orthorhombic HfO₂ [#29], Ti_Hf, M_tot = 1 μ_B at q = +1, M_tot = 0 μ_B at q = 0 by HSE06 (remark: the same atoms are lower as another defect; such energies were too low in their lab check) => vertical transition energy for radiative electron capture, initial charge state +1 4.07 eV, vertical absorption energy for exciting a valence band electron to the defect at charge +1 2.02 eV